With GAM, we obtain for Cu3SbTe3S (Cm, #8) (remark: doubtful: it includes the strain energy of another functional's geometry) a Cu3SbS4–Cu3SbTe4 mixing energy (I-42m endmembers as reference) of 26.32 meV/atom.